{"compound": "CH2(ads) on Mo(110) with an initial acetylacetonate coverage of 2.3 per nm²", "system": "1.75 nm² cell, acac: acetylacetonate", "method": "RPBE//rev-vdW-DF2", "remark": "the same calculation in rev-vdW-DF2 missed its lab check on clean surfaces; the layer rearranges into a lower form than its reference; the clean surface's cell may differ in width", "change in adsorption energy from the clean surface (positive if weaker) [eV]": 0.32}
{"compound": "RuCp2 adsorbed on Ru(10-15) precovered with 8.9 NH per nm²", "system": "surface cell area 1.69 nm²", "method": "RPBE//rev-vdW-DF2", "remark": "the same calculation in rev-vdW-DF2 missed its lab check on clean surfaces; an adsorbed state may be short-lived; it binds differently on the clean surface", "change in adsorption energy from the clean surface (positive if weaker) [eV]": 0.97}
{"compound": "CH3CH(CH3)OH(ads) on Rh(111) with an initial acetylacetonate coverage of 1.9 per nm²", "system": "1.57 nm² cell, acac: acetylacetonate", "method": "optB88-vdW//rev-vdW-DF2", "remark": "the same calculation in rev-vdW-DF2 missed its lab check on clean surfaces; the clean surface's cell may differ in width", "change in adsorption energy from the clean surface (positive if weaker) [eV]": -0.33}
{"compound": "CH3 on Cp-precovered Ir(211) (1.6 Cp/nm²)", "system": "surface cell area 1.82 nm²", "method": "r2SCAN+rVV10//rev-vdW-DF2", "remark": "the same calculation in rev-vdW-DF2 missed its lab check on clean surfaces; the clean surface's cell may differ in width", "change in adsorption energy from the clean surface (positive if weaker) [eV]": 0.13}